Calculated properties

Within r²SCAN+rVV10, MoCl5 adsorbed on θ-TaN(0001), with a full layer of NH in the places of the next N (0.89 nm² cell) (remark: crowded by its periodic images; includes a change of the surface's moments; the adsorbed molecule is an ion) is found to have a d_min(Cl_molecule–H_surface) of 2.45 angstrom, a largest relative Mo–Cl bond length change (elongation) in the adsorbed molecule of 4 % and a net QTAIM (Bader) charge of the adsorbed species of -0.82 e.